{"compound": "Mo(HN(CH3)2)(N(CH3)2)3(NH2) adsorbed on Mo/N-terminated β-Mo2N(001)", "method": "rev-vdW-DF2", "remark": "this method missed its lab check", "formation energy w.r.t. Mo(s) + CH4(g) + NH3(g) + H2(g) [eV]": 3.70}
{"compound": "aqueous [Al(C6H5O7)(H2O)3]", "system": "octahedral, singlet, ligand bound by 1 alcohol O and 2 carboxyl O, protonated at carboxyl O; ligand, in any protonation state: citrate", "method": "ωB97M-V/SMD//B3LYP-D4 with no outer waters", "Wiberg bond order from Al to the ligand's alcohol O": 0.46, "lowest Al–O(carboxyl) Wiberg bond index": 0.41, "highest Al–O(carboxyl) Wiberg bond order": 0.43, "minimum Al–water Wiberg bond order": 0.33, "highest WBI among the Al–H2O bonds": 0.35}